First-principles data

Task: estimate the ωB97X-D3(BJ) result for the gas-phase protolysis TaH3(CH3O)2 + H2 → TaH4(CH3O) + CH3OH.
Answer: ΔS‡(298 K, 1 bar) relative to separated reactants on the singlet surface -120.2 J/(mol K) and change in zero-point energy on going from the free reactants to the singlet transition state 11.8 kJ mol⁻¹